Interstitial H in KErO2 (No. 166) was studied in DD-RSH-CAM (remark: 4f levels left out), where its transition level above valence band (+1/-1) equals 5.04 eV and its transition level below conduction band (+1/-1) equals 2.30 eV.
Within r²SCAN with HSE06 band edges, a vacant Se site in CaMgSe2 (No. 166) (remark: further charges may be stable) is found to have a transition level above valence band (+2/+1) of 1.69 eV, a transition level below conduction band (+2/+1) of 1.67 eV, a transition level above valence band (+1/0) of 2.38 eV and a transition level below conduction band (+1/0) of 0.98 eV.
Within r²SCAN+U, the MnVF5(001) surface (No. 15) (outermost layer a half layer of MnF, subsurface F, from the bulk band edges) is found to have an ionization potential of 6.3 eV.
Within r²SCAN with HSE06 band edges, In substituting for Si in Heusler Fe2TiSi is found to have a transition level above valence band (0/-1) of 0.00 eV and a transition level below conduction band (0/-1) of 1.93 eV.